Calculated properties

1. zinc-blende InP (F-43m), C on In's site, charge -1, C relaxed off the site, no free-carrier scattering, 1e20 defects/cm³: HSE06 (partly with r²SCAN force constants) + T-matrix and Boltzmann transport (remark: the same calculation in r2SCAN missed its lab check on dopants that give free carriers; the defect's scattering is probably a little low; rough, as its electronic state depends on the k-points) average defect scattering rate of 0.5 THz phonons from the force-constant difference alone 0.064 ns⁻¹, average defect scattering rate of 1 THz phonons from the force-constant difference alone 2.1 ns⁻¹, average defect scattering rate of 1.5 THz phonons from the force-constant difference alone 36 ns⁻¹, average defect scattering rate of 2 THz phonons from the force-constant difference alone 70 ns⁻¹, average defect scattering rate of 3 THz phonons from the force-constant difference alone 97 ns⁻¹
2. c-BP, Mo_B, neutral, 1 unpaired electron, 1e20 defects/cm³: r²SCAN + T-matrix and Boltzmann transport (remark: this method missed its lab check; leaves out scattering by the defect's spin or reorientation; rough, as its electronic state depends on the k-points) average defect scattering rate of 1.5 THz phonons from the force-constant difference alone 0.14 ns⁻¹, average defect scattering rate of 2 THz phonons from the force-constant difference alone 0.46 ns⁻¹, average defect scattering rate of 3 THz phonons from the force-constant difference alone 2.4 ns⁻¹, average defect scattering rate of 4 THz phonons from the force-constant difference alone 8.9 ns⁻¹, average defect scattering rate of 6 THz phonons from the force-constant difference alone 210 ns⁻¹, average defect scattering rate of 8 THz phonons from the force-constant difference alone 170 ns⁻¹
3. cubic In₂O₃, Mn_In, C2-symmetric In site, charge +1, 3 unpaired electrons, no free-carrier scattering, 1e20 defects/cm³: HSE06 (partly with r²SCAN force constants) + T-matrix and Boltzmann transport (remark: the same calculation in r2SCAN missed its lab check on dopants that give free carriers; the defect's scattering is probably a little low; leaves out scattering by the defect's spin or reorientation) average defect scattering rate of 0.5 THz phonons from the force-constant difference alone 0.012 ns⁻¹, average defect scattering rate of 1 THz phonons from the force-constant difference alone 0.20 ns⁻¹, average defect scattering rate of 1.5 THz phonons from the force-constant difference alone 1.1 ns⁻¹, average defect scattering rate of 2 THz phonons from the force-constant difference alone 3.9 ns⁻¹, average defect scattering rate of 3 THz phonons from the force-constant difference alone 38 ns⁻¹, average defect scattering rate of 4 THz phonons from the force-constant difference alone 44 ns⁻¹
4. Si, Ruᵢ, neutral, 2 unpaired electrons, 1e20 defects/cm³: HSE06 (partly with r²SCAN force constants) + T-matrix and Boltzmann transport (remark: the same calculation in r2SCAN missed its lab check; leaves out scattering by the defect's spin or reorientation; from a small supercell, whose images affect the defect strongly) average defect scattering rate of 1 THz phonons from the force-constant difference alone 0.0072 ns⁻¹, average defect scattering rate of 1.5 THz phonons from the force-constant difference alone 0.038 ns⁻¹, average defect scattering rate of 2 THz phonons from the force-constant difference alone 0.15 ns⁻¹, average defect scattering rate of 3 THz phonons from the force-constant difference alone 3.1 ns⁻¹, average defect scattering rate of 4 THz phonons from the force-constant difference alone 35 ns⁻¹, average defect scattering rate of 6 THz phonons from the force-constant difference alone 48 ns⁻¹
5. ZnInGaO₄ (#160), Co_Zn, ordered model, charge +1, 4 unpaired electrons, no free-carrier scattering, 1e20 defects/cm³: HSE06 (partly with r²SCAN force constants) + T-matrix and Boltzmann transport (remark: the same calculation in r2SCAN missed its lab check on dopants that give free carriers; the defect's scattering is probably a little low; leaves out scattering by the defect's spin or reorientation; the change in the bonds probably reaches beyond the atoms calculated; the real, disordered material conducts heat much less well) average defect scattering rate of 0.5 THz phonons from the force-constant difference alone 0.0045 ns⁻¹, average defect scattering rate of 1 THz phonons from the force-constant difference alone 0.093 ns⁻¹, average defect scattering rate of 1.5 THz phonons from the force-constant difference alone 0.77 ns⁻¹, average defect scattering rate of 2 THz phonons from the force-constant difference alone 5.2 ns⁻¹, average defect scattering rate of 3 THz phonons from the force-constant difference alone 31 ns⁻¹, average defect scattering rate of 4 THz phonons from the force-constant difference alone 27 ns⁻¹
6. 3C-SiC, W_Si, neutral, 2 unpaired electrons, 1e20 defects/cm³: PBEsol (partly with r²SCAN force constants) + T-matrix and Boltzmann transport (remark: the same calculation in r2SCAN missed its lab check; leaves out scattering by the defect's spin or reorientation; from a small supercell, whose images affect the defect strongly; the force constants are rough; sensitive to a small gap between the defect's levels) average defect scattering rate of 2 THz phonons from the force-constant difference alone 0.16 ns⁻¹, average defect scattering rate of 3 THz phonons from the force-constant difference alone 0.93 ns⁻¹, average defect scattering rate of 4 THz phonons from the force-constant difference alone 3.8 ns⁻¹, average defect scattering rate of 6 THz phonons from the force-constant difference alone 170 ns⁻¹, average defect scattering rate of 8 THz phonons from the force-constant difference alone 120 ns⁻¹, average defect scattering rate of 12 THz phonons from the force-constant difference alone 69 ns⁻¹
7. β-Ga2O3 (C2/m), Ba on Ga's site, tetrahedral Ga site, charge -1, no free-carrier scattering, 1e20 defects/cm³: HSE06 (partly with r²SCAN force constants) + T-matrix and Boltzmann transport (remark: the same calculation in r2SCAN missed its lab check on dopants that give free carriers; the defect's scattering is probably a little low; the longest shear waves are probably too slow) average defect scattering rate of 1 THz phonons from the force-constant difference alone 3.6 ns⁻¹
8. α-Al₂O₃ (#167), H_O, charge -2, 1 unpaired electron, H relaxed off the site, like an interstitial beside a vacancy, no free-carrier scattering, 1e20 defects/cm³: PBEsol (partly with r²SCAN force constants) + T-matrix and Boltzmann transport (remark: the same calculation in r2SCAN missed its lab check on dopants that give free carriers; the defect's scattering is probably a little low; leaves out scattering by the defect's spin or reorientation) average defect scattering rate of 2 THz phonons from the force-constant difference alone 9.8 ns⁻¹, average defect scattering rate of 3 THz phonons from the force-constant difference alone 310 ns⁻¹, average defect scattering rate of 4 THz phonons from the force-constant difference alone 230 ns⁻¹, average defect scattering rate of 6 THz phonons from the force-constant difference alone 210 ns⁻¹, average defect scattering rate of 8 THz phonons from the force-constant difference alone 190 ns⁻¹, average defect scattering rate of 12 THz phonons from the force-constant difference alone 210 ns⁻¹
9. wurtzite ZnO (P63mc), interstitial N, charge +1, 2 unpaired electrons, no free-carrier scattering, 1e20 defects/cm³: HSE06 (partly with r²SCAN force constants) + T-matrix and Boltzmann transport (remark: the same calculation in r2SCAN missed its lab check on dopants that give free carriers; the defect's scattering is probably a little low; leaves out scattering by the defect's spin or reorientation; from a small supercell, whose images affect the defect strongly) average defect scattering rate of 1.5 THz phonons from the force-constant difference alone 1.2 ns⁻¹, average defect scattering rate of 2 THz phonons from the force-constant difference alone 6.1 ns⁻¹, average defect scattering rate of 3 THz phonons from the force-constant difference alone 61 ns⁻¹, average defect scattering rate of 4 THz phonons from the force-constant difference alone 56 ns⁻¹
10. ZnSe, Ga_Zn, charge +1, no free-carrier scattering, 1e20 defects/cm³: r²SCAN + T-matrix and Boltzmann transport (remark: this method missed its lab check on dopants that give free carriers; the defect's scattering is probably a little low) average defect scattering rate of 0.5 THz phonons from the force-constant difference alone 0.0078 ns⁻¹, average defect scattering rate of 1 THz phonons from the force-constant difference alone 0.13 ns⁻¹, average defect scattering rate of 1.5 THz phonons from the force-constant difference alone 1.3 ns⁻¹, average defect scattering rate of 2 THz phonons from the force-constant difference alone 13 ns⁻¹, average defect scattering rate of 3 THz phonons from the force-constant difference alone 26 ns⁻¹